Within r2SCAN+rVV10, a (001)-oriented CaCO$_{3}$ surface [P$\bar{1}$, triclinic] (6.2 Å thick) (remark: doubtful) is found to have a VBM depth below vacuum of 6.2 eV.
A two-dimensional crystal of Sc$_{2}$S$_{3}$ was studied in HSE06, where its VBM depth below vacuum equals 7.8 eV.
a (110)-oriented ZnV$_{2}$O$_{6}$ surface [Amm2, orthorhombic] (5.6 Å thick) was studied in GGA-PBEsol, where its VBM depth below vacuum equals 7.6 eV.
a (100)-oriented SrAl$_{2}$TiO$_{6}$ surface [C2/c, monoclinic] (7.8 Å thick) was studied in HSE06, where its VBM depth below vacuum equals 8.0 eV.
Within LDA, the (100) surface of CdGaNO [Pca21] (11.6 Å film) is found to have a VBM depth below vacuum of 5.7 eV.
a (11$\bar{2}$0)-oriented ScInSe$_{2}$ surface [R3m, rhombohedral] (9.6 Å thick) was studied in r2SCAN+SOC, where its VBM depth below vacuum equals 4.9 eV.
Within r²SCAN, a (101)-oriented Ba$_{3}$In$_{2}$O$_{4}$S$_{2}$ surface [I4/mmm, tetragonal] (12.7 Å thick) is found to have a VBM depth below vacuum of 4.7 eV.
Within TASK, a two-dimensional crystal of ordered ScSBr$_{0.5}$I$_{0.5}$ [Pmm2, orthorhombic] (1 ML) (remark: doubtful) is found to have a VBM depth below vacuum of 6.7 eV.
a (11$\bar{2}$0)-oriented YZnAsO surface [R$\bar{3}$m, rhombohedral] (9.8 Å thick) was studied in GGA-PBEsol, where its VBM depth below vacuum equals 4.1 eV.
a (110)-oriented δ-LiAlO$_{2}$ surface (6.9 Å thick) was studied in HSE06, where its VBM depth below vacuum equals 6.6 eV.
The (010) surface of Cu2GeS3 [Imm2] (16.5 Å film) was studied in r²SCAN, where its VBM depth below vacuum equals 4.8 eV.
Within r2SCAN+D3(BJ), a two-dimensional crystal of AlTe [C2/m, monoclinic] (1 ML) is found to have a VBM depth below vacuum of 5.2 eV.
Within GGA-PBEsol, a (0001)-oriented La$_{2}$O$_{3}$ surface [R$\bar{3}$c, rhombohedral] (10.3 Å thick) is found to have a VBM depth below vacuum of 2.8 eV.
A (101) slab of I<sub>6</sub>PdRb<sub>2</sub> [I4/m] (slab thickness = 6.3 Å) was studied in LDA, where its VBM depth below vacuum equals 5.7 eV.
a (001)-oriented LuVO$_{4}$ surface [P2/c, monoclinic] (5.1 Å thick) was studied in HISS, where its VBM depth below vacuum equals 9.3 eV.
The (111) surface of Mg6Bi2N [Fm-3m] (10.4 Å film) was studied in r²SCAN, where its VBM depth below vacuum equals 3.5 eV.
Within HSE06@PBE, a two-dimensional crystal of ordered W$_{0.5}$Mo$_{0.5}$O$_{3}$ [Pm, monoclinic] (2-layer) (remark: doubtful) is found to have a VBM depth below vacuum of 9.9 eV.
The (010) surface of Rb3LaCl6 [C2/m] (12.0 Å film) was studied in GGA-PBEsol, where its VBM depth below vacuum equals 7.0 eV.
Within r²SCAN, a neutral vacancy on the S sublattice (VS) (site 1 of 3) in a sheet of Hf$_{2}$PtS$_{3}$Se$_{3}$ (supercell size: 27 atoms) is found to have a VBM depth below vacuum of 6.0 eV.
Within HSE06, the (010) surface of Hg2Zn2S3Se [Cm] (8.0 Å film) is found to have a VBM depth below vacuum of 6.4 eV.
Within HLE16, a (100)-oriented GaAl$_{2}$P$_{2}$Sb surface [I$\bar{4}$m2, tetragonal] (6.0 Å thick) is found to have a VBM depth below vacuum of 5.7 eV.
A sheet of Pb5S2I6 [C2/m] (1 layer) was studied in HSE12s, where its VBM depth below vacuum equals 6.4 eV.
Within MS1, a (110)-oriented BaSr$_{2}$CrF$_{8}$ surface [P$\bar{1}$, triclinic] (10.6 Å thick) is found to have a VBM depth below vacuum of 4.5 eV.
The (100) surface of Cs2CaCl2I2 [I4/mmm] (8.1 Å film) was studied in r2SCAN+D4, where its VBM depth below vacuum equals 5.4 eV.